Task: estimate the GGA-PBEsol result for In2BiAs in P-4m2, #115 (remark: without LO-TO splitting).
Answer: highest Γ-point phonon frequency 190 cm⁻¹

Task: estimate the r²SCAN result for Fr2PdF5 in P4/mmm (-1% biaxial strain in the (001) plane).
Answer: electronic density of states near the Fermi level (within about 0.2 eV) 0.074 states/eV per atom, ΔE vs. the undeformed cell 0.962 meV/atom and ⟨σ∥⟩ (tension positive) -0.381 GPa

Task: estimate the LDA+SOC result for Sr2ZrPt3Sb4 in P-4m2, #115 ((001) biaxial strain, ε = -1.2%).
Answer: electronic density of states near the Fermi level (within about 0.2 eV) 0.454 states/eV per atom, ΔE vs. the undeformed cell 2.108 meV/atom and ⟨σ∥⟩ (tension positive) -1.170 GPa

Task: estimate the RPA@PBEsol result for CrMn3 in Pm-3m, #221 (remark: doubtful: it includes the strain energy of another functional's geometry).
Answer: formation energy per atom 0.14 eV atom⁻¹

Q: What does sX-LDA give for RbNaPb2P2 in P3m1, #156?
A: The calculated electronic band gap is 0.51 eV.

Q: What does r²SCAN give for Pb2AlNbO6 in Fm-3m, #225 (uniaxial [110] strain of +1.2%)?
A: The average volume per atom is 12.1 Å^3/atom.

Q: What does PET-OMat-S (machine-learned potential) give for Li2SrGeSe4 in I-42m?
A: The Voigt–Reuss–Hill shear modulus is 16.90 GPa, the isotropic Young's modulus in the Voigt–Reuss–Hill (VRH) scheme is 43.45 GPa, the elastic stiffness c11 is 63.65 GPa, the elastic stiffness c12 is 23.01 GPa, the elastic stiffness c13 is 24.70 GPa and the elastic stiffness c33 is 39.15 GPa.

Q: What does r²SCAN give for YCuS2 in C2/m, #12 (with the lattice vectors of YCuSe2) (remark: doubtful)?
A: The CBM effective mass is 1.13 m_0.

Task: estimate the GGA-PBEsol result for Mn7Os in I4/mmm, #139.
Answer: electronic density of states near the Fermi level (within about 0.2 eV) 1.292 states/eV per atom, degree of spin polarisation around EF -2.07 % and largest local spin magnetic moment μ_spin 1.791 Bohr magnetons

Task: estimate the AK13 result for Hf2TiS4Se2 in P3m1, #156.
Answer: directionally averaged hole effective mass (harmonic mean) 0.408 m_0

Task: estimate the r²SCAN result for Pb7SSe5Te in R3m (+3% uniaxial strain along [0001], other dimensions held).
Answer: average nearest-neighbor distance ⟨dNN⟩ 3.111 angstrom, shortest Se–neighbor distance in the first coordination shell 3.110 angstrom and longest Se–X distance (X = first-shell neighbor) 3.133 angstrom

Q: What does PET-OMat-S (machine-learned potential) give for defect chalcopyrite mercury selenogallate (uniaxial [001] strain of +2%)?
A: The ΔE vs. the undeformed cell is 0.995 meV/atom and the applied uniaxial stress (σ > 0 for tension) is 0.605 GPa.

Task: estimate the HSE06+D3(BJ) result for bismuth diselenide in C2/m, #12 ((001) in-plane biaxial strain of +1.5%, no out-of-plane cell relaxation).
Answer: calculated direct band gap 1.299 eV

Q: What does r²SCAN give for Cs2LiNF6 in Fm-3m, #225 (at 6 GPa)?
A: The average volume per atom is 13.6 Å^3/atom.

Q: What does HSE give for KZnCdBO3Cl2 in R3, #146 (at 0.5 GPa)?
A: The average volume per atom is 22.5 Å^3/atom.

Task: estimate the BEEF-vdW result for CsMnRuO6 in P-31m, #162.
Answer: electronic density of states near the Fermi level (within about 0.4 eV) 0.429 states/eV per atom, degree of spin polarisation around EF 24.20 % and largest local spin magnetic moment μ_spin 1.811 Bohr magnetons